According to HISS, C on Si's site near the interface of nitrided SiO2 on the polar faces of 4H-SiC (3.9 Å into the 4H-SiC from interface 2, the C face, (000-1), of 4H-SiC against nitrided SiO2, at a site bonded to 4 C) (remark: one site in one model; a metastable level in HSE06; the same calculation in HSE06 missed its lab check) has a (-1/-2) charge transition level above the VBM of 4H-SiC of 3.45 eV.